Calculated properties

amorphous In-Ga mixed oxide with a molar In-to-Ga ratio of 3:1, O atom (bonded to 2 In and 1 Ga; 2.85 Å from the defect) at an O vacancy (charge 0; the missing O was bonded to 2 In and 1 Ga; nearest metals In at 1.9 Å, In at 2.1 Å, Ga at 2.1 Å, In at 3.4 Å and In at 3.5 Å) | HSE06 on r2SCAN geometries (remark: such values missed their lab check; a learned potential made the glass; it may ionize in a larger cell) | quadrupole coupling C_Q of ¹⁷O: 6.02 MHz
amorphous In-Ga-Zn oxide (In:Ga:Zn = 2:1:2), O atom (bonded to 1 In, 1 Ga and 1 Zn; 3.01 Å from the defect) at interstitial H (charge -1; as a hydroxyl; nearest metals Ga at 2.3 Å, Ga at 2.5 Å, Ga at 2.6 Å, Zn at 2.6 Å and In at 2.6 Å) | DFT-r2SCAN (remark: such values missed their lab check; a learned potential made the glass; metals trap two of the electrons, and in HSE06 such forms are almost never as stable as charge +1; includes a lasting rearrangement of the glass) | quadrupole coupling C_Q of ¹⁷O: 4.02 MHz | field-gradient asymmetry η: 0.84
the gas-phase protolysis Cu(P(CH3)3)(acac) + HI → Cu(P(CH3)3)I + Hacac, Hacac: acetylacetone (enol), acac: acetylacetonate | collision theory for hard spheres 5 Å across (remark: not checked against measurements; no saddle was found, and the real rate may be far lower) | log10 of an upper bound on the rate constant in cm³ molecule⁻¹ s⁻¹ (100 °C, high-pressure limit): -9.6 | log10 of an upper bound on the rate constant in cm³ molecule⁻¹ s⁻¹ (200 °C, high-pressure limit): -9.6 | log10 of an upper bound on the rate constant in cm³ molecule⁻¹ s⁻¹ (300 °C, high-pressure limit): -9.5 | log10 of an upper bound on the rate constant in cm³ molecule⁻¹ s⁻¹ (400 °C, high-pressure limit): -9.5
α-cristobalite SiO$_{2}$(101) with a single-silanol density of 4.9 nm⁻², band of the symmetric Si-C stretch of CH3 bonded to Si (one mode per cell) at the reacting site after the step O-H* + SiMe3(NEt2) → O-SiMe2(NEt2)* + CH4, 1.6 nm² cell | rev-vdW-DF2 (remark: the product may have lower forms) | mean length of the stretching bonds: 1.866 Å